hexagonal tantalum diboride | GGA-PBEsol (remark: without LO-TO splitting) | top optical phonon 819 cm-1
MoWGe in R3m, No. 160 | r²SCAN | density of states within about 0.2 eV of the Fermi level 0.499 states/eV per atom | mean Fermi velocity 3.761 10⁵ m/s | shear modulus (Hill average) 47.73 GPa | Young's modulus (Hill average) 132.5 GPa | elastic constant C11 272.4 GPa | elastic constant C12 138.4 GPa